Calculated properties

| crystal | space group | theory | result |
|---|---|---|---|
| Sc6AuZn3 | P21/m | DFT-r2SCAN | states at the Fermi level per eV per atom of its element (Sc 3d) 0.79; states at the Fermi level per eV per atom of its element (Au 5d) 0.047; states at the Fermi level per eV per atom of its element (Zn 3d) 0.016 |
| Ti2RhPt6 | C2/m | DFT-r2SCAN | states at the Fermi level per eV per atom of its element (Ti 3d) 0.75; states at the Fermi level per eV per atom of its element (Rh 4d) 0.86; states at the Fermi level per eV per atom of its element (Pt 5d) 0.52 |
| SrPt₂SnSb | P2₁/m, #11 | DFT-r2SCAN | states at the Fermi level per eV per atom of its element (Sr 4d) 0.30; states at the Fermi level per eV per atom of its element (Pt 5d) 0.28; states at the Fermi level per eV per atom of its element (Sn 5s) 0.055; states at the Fermi level per eV per atom of its element (Sn 5p) 0.52; states at the Fermi level per eV per atom of its element (Sb 5s) 0.078; states at the Fermi level per eV per atom of its element (Sb 5p) 0.34 |
| La2Mg3Al | R-3m | DFT-r2SCAN | states at the Fermi level per eV per atom of its element (La 5d) 1.06; states at the Fermi level per eV per atom of its element (La 4f) 0.11; states at the Fermi level per eV per atom of its element (Al 3p) 0.48 |